Calculated properties

At the HSE06 on r2SCAN geometries level, a Zn atom (bonded to 4 O at 1.87 to 2.09 Å) in amorphous InGaZnO4 quenched at 270 K/ps (quenched sample no. 4, free of defects) (remark: such values missed their lab check; a learned potential made the glass) shows a C_Q(⁶⁷Zn) of 34.9 MHz.